Calculated properties

PBEsol gives the (100) surface of NbRhPtCu (I-4m2) (5.9 Å film) an electronic density of states near the Fermi level (within about 0.2 eV) of 1.130 states/eV per atom.
r2SCAN+rVV10 gives the (10-10) surface of CoIn6Bi2 (P-62m) (13.8 Å film) an electronic density of states near the Fermi level (within about 0.2 eV) of 0.538 states/eV per atom.
HSE06 predicts that a (110) slab of Hf2VC3 (#139) (6.7 Å thin film) has an electronic density of states near the Fermi level (within about 0.2 eV) of 0.234 states/eV per atom.
rev-vdW-DF2+SOC gives U2SbN2 (#164) an electronic density of states near the Fermi level (within about 0.2 eV) of 1.770 states/eV per atom, a largest single-site spin moment (m_max) of 1.060 Bohr magnetons and a magnitude of the largest atomic orbital magnetic moment of 1.548 Bohr magnetons.
r²SCAN gives a (100) slab of HfCrN (#129) (7.7 Å thin film) (remark: doubtful) an electronic density of states near the Fermi level (within about 0.2 eV) of 0.270 states/eV per atom, a spin polarization P close to the Fermi level of -6.88 % and a largest single-site spin moment (m_max) of 3.243 Bohr magnetons.
PBEsol gives a (101) slab of Ta5W4Zn (#123) (9.5 Å thin film) an electronic density of states near the Fermi level (within about 0.2 eV) of 0.712 states/eV per atom.
HSE06 predicts that the (010) surface of CoPdNi3 (Cm) (6.4 Å film) (remark: doubtful: the cells may be in different spin or electronic states, so their differences needn't come from the stated change) has an electronic density of states near the Fermi level (within about 0.2 eV) of 0.265 states/eV per atom, a spin polarization P close to the Fermi level of -6.75 % and a largest single-site spin moment (m_max) of 2.436 Bohr magnetons.
HSE06 gives a (110) slab of Ba3Ga4Si2 (#12) (8.1 Å thin film) (remark: doubtful: the average over energy may be far from the value at the Fermi level itself, and can even change the other way) an electronic density of states near the Fermi level (within about 0.2 eV) of 0.442 states/eV per atom.
LDA predicts that a (10-10) slab of Os2B3 (#194) (5.1 Å thin film) (remark: doubtful) has an electronic density of states near the Fermi level (within about 0.2 eV) of 0.455 states/eV per atom.
r2SCAN+SOC predicts that a (100) slab of Sc2As (#129) (11.8 Å thin film) has an electronic density of states near the Fermi level (within about 0.2 eV) of 1.014 states/eV per atom.
r2SCAN+D3(BJ)+SOC gives a (100) slab of Ba3Sr (#12) (12.2 Å thin film) an electronic density of states near the Fermi level (within about 0.2 eV) of 1.527 states/eV per atom.
HSE06 gives the (100) surface of WRh2Cu (I4/mmm) (5.8 Å film) an electronic density of states near the Fermi level (within about 0.2 eV) of 0.715 states/eV per atom.
LDA predicts that 1T-TaTe2 (P-3m1) has an electronic density of states near the Fermi level (within about 0.2 eV) of 0.612 states/eV per atom and an average electron speed at the Fermi level of 4.995 10⁵ m/s.
HSE06 predicts that a (100) slab of Ni5Ga2Si (#139) (3.6 Å thin film) (remark: doubtful) has an electronic density of states near the Fermi level (within about 0.2 eV) of 0.405 states/eV per atom.
HSE06 predicts that a (11-20) slab of FePd3 (#166) (8.2 Å thin film) (remark: doubtful: the cells may be in different spin or electronic states, so their differences needn't come from the stated change) has an electronic density of states near the Fermi level (within about 0.2 eV) of 0.324 states/eV per atom, a spin polarization P close to the Fermi level of -32.22 % and a largest single-site spin moment (m_max) of 3.490 Bohr magnetons.
PBEsol gives a (100) slab of SrMgIn3 (#119) (7.0 Å thin film) (remark: doubtful) an electronic density of states near the Fermi level (within about 0.2 eV) of 0.703 states/eV per atom.
PBEsol predicts that a film, in (001) orientation, of Sc2NiAl4Si2 (~9 Å thick, indexed on the ordered crystal's axes) has an electronic density of states near the Fermi level (within about 0.2 eV) of 0.641 states/eV per atom.
HSE06 gives a (110) slab of NiAu2 (#139) (6.0 Å thin film) (remark: doubtful) an electronic density of states near the Fermi level (within about 0.2 eV) of 0.393 states/eV per atom.
r²SCAN predicts that MgAu5Cu4 (#123) has an electronic density of states near the Fermi level (within about 0.2 eV) of 0.293 states/eV per atom.
HSE06 gives FePdNi4 (#12) an electronic density of states near the Fermi level (within about 0.2 eV) of 0.269 states/eV per atom, a spin polarization P close to the Fermi level of -23.05 % and a largest single-site spin moment (m_max) of 3.473 Bohr magnetons.
r²SCAN gives EuGa4 (I4/mmm) an electronic density of states near the Fermi level (within about 0.2 eV) of 0.285 states/eV per atom, a spin polarization P close to the Fermi level of 39.57 % and a largest single-site spin moment (m_max) of 6.902 Bohr magnetons.
optPBE-vdW predicts that a (110) slab of Ag7Cu3 (#99) (8.0 Å thin film) (remark: doubtful) has an electronic density of states near the Fermi level (within about 0.2 eV) of 0.245 states/eV per atom.
r²SCAN predicts that a (110) slab of TaCo5Al4 (#123) (7.9 Å thin film) has an electronic density of states near the Fermi level (within about 0.2 eV) of 0.724 states/eV per atom.
MGGAC predicts that a film, in (101) orientation, of Mg5Y (~13 Å thick ({301} of the parent tetragonal lattice), outermost Mg replaced by Cd) has an electronic density of states near the Fermi level (within about 0.2 eV) of 0.612 states/eV per atom.
HISS predicts that the (100) surface of Zr8Au (I4/mmm) (9.5 Å film) has an electronic density of states near the Fermi level (within about 0.2 eV) of 0.815 states/eV per atom.
HSEsol predicts that a (10-10) slab of Ag5Al (#189) (12.8 Å thin film) (remark: doubtful) has an electronic density of states near the Fermi level (within about 0.2 eV) of 0.236 states/eV per atom.
r2SCAN+rVV10 gives a (010) slab of MoRhP (#62) (3.9 Å thin film) an electronic density of states near the Fermi level (within about 0.2 eV) of 1.134 states/eV per atom.
r2SCAN+rVV10 gives a (10-11) slab of Ta7Cr6 (#166) (12.6 Å thin film) an electronic density of states near the Fermi level (within about 0.2 eV) of 0.924 states/eV per atom.
LDA gives a (10-10) slab of MnIr3Al2 (#164) (14.7 Å thin film) an electronic density of states near the Fermi level (within about 0.2 eV) of 0.604 states/eV per atom, a spin polarization P close to the Fermi level of 31.98 % and a largest single-site spin moment (m_max) of 3.201 Bohr magnetons.
HSE06 predicts that the (10-10) surface of Sr2Ni3 (P-3m1) (14.0 Å film) has an electronic density of states near the Fermi level (within about 0.2 eV) of 0.598 states/eV per atom.
HLE17 gives the (101) surface of L10 AuCu (P4/mmm) (19.9 Å film) an electronic density of states near the Fermi level (within about 0.2 eV) of 0.261 states/eV per atom.
PBEsol predicts that a (110) slab of Mg3RhAg2 (#123) (11.2 Å thin film) has an electronic density of states near the Fermi level (within about 0.2 eV) of 0.386 states/eV per atom.